{"compound": "SrHfSb2Te2", "space_group": "P4mm", "system": "substitutional In on the Sb site (In_Sb), site fraction 1/8", "method": "PET-OMat-S+D3(BJ) (machine-learned potential)", "energy of substitution [eV]": 0.41}
{"compound": "AlBN2", "space_group": "Cm", "system": "substitutional Hg on the Al site (Hg_Al) (site 2 of 3), site fraction 1/9", "method": "r2SCAN+rVV10", "largest local spin magnetic moment μ_spin [Bohr magnetons]": 0.248}
{"compound": "TiTaC2", "space_group": "R-3m", "system": "substitutional P on the C site (P_C), site fraction 1/14", "method": "MACE-MPA-0 (machine-learned potential)", "energy of substitution [eV]": 0.90}
{"compound": "HfSnO4(010) surface", "space_group": "Cmmm", "system": "3.5 Å thick", "method": "r2SCAN+rVV10", "E_vac − EF [eV]": 5.94}
{"compound": "orthorhombic perovskite BaTiO3", "method": "B3LYP", "theoretical bandgap energy [eV]": 4.12, "observed": "BaTiO3 (P4mm): band gap 3.2 eV (undoped)"}
{"compound": "NaMgBO3", "space_group": "C2/c", "system": "Si substituting for B, 1 in 6", "method": "DFT (PBE)", "total magnetic moment per cell [Bohr magnetons]": 1.001, "largest local spin magnetic moment μ_spin [Bohr magnetons]": 0.216}
{"compound": "Ru3Sb(111) surface", "space_group": "Pm-3m", "system": "4.5 Å thick", "method": "r2SCAN meta-GGA", "density of states within about 0.2 eV of the Fermi energy [states/eV per atom]": 1.500}
{"compound": "AlN", "space_group": "Fm-3m", "system": "(110) surface, 22.9 Å film", "method": "PET-OMat-S (machine-learned potential)", "specific surface energy [J m-2]": 3.12}
{"compound": "MgZnO2(010) surface", "space_group": "Cm", "system": "5.0 Å thick", "method": "DFT (PBE)", "CBM depth below vacuum [eV]": 3.53}
{"compound": "AuCuSn2(010) surface", "space_group": "Imm2", "system": "10.5 Å thick", "method": "r2SCAN meta-GGA", "remark": "doubtful: it includes the strain energy of another functional's geometry", "specific surface energy [J m-2]": 1.07}
{"compound": "galena (PbS)", "space_group": "Fm-3m", "system": "(001) surface, 5.9 Å film", "method": "DFT (PBEsol)", "mean nearest-neighbour distance [Å]": 2.661, "z_max − z_min of the slab's atomic positions [Å]": 2.800, "shortest interatomic distance [Å]": 2.661}
{"compound": "CaBe2Ge2", "space_group": "P4/nmm", "method": "DFT-LDA", "density of states within about 0.2 eV of the Fermi energy [states/eV per atom]": 0.142}
{"compound": "Ge2SeTe", "space_group": "P21/m", "system": "sheet, 2 layers", "method": "rev-vdW-DF2", "theoretical Eg^dir [eV]": 0.820}
{"compound": "LaYO3", "space_group": "Cm", "system": "substitutional N on the O site (N_O) (next to 1 La and 2 Y), with 11.1% nitrogen", "method": "HSE06@PBE", "theoretical largest energy gap near the Fermi level [eV]": 2.677, "theoretical occupied-unoccupied gap [eV]": 1.472, "total magnetic moment per cell [Bohr magnetons]": 1, "largest local spin magnetic moment μ_spin [Bohr magnetons]": 0.253}
{"compound": "Cd2SSe(11-20) surface", "space_group": "P3m1", "system": "8.6 Å thick", "method": "r2SCAN+D4", "E_vac − E_VBM [eV]": 6.27}
{"compound": "In2GaSb3", "space_group": "P3m1", "system": "neutral In-on-Ga antisite, 24-atom cell, from the pure elements", "method": "optB88-vdW", "remark": "doubtful: it includes the strain energy of another functional's geometry", "formation energy [eV]": 0.21}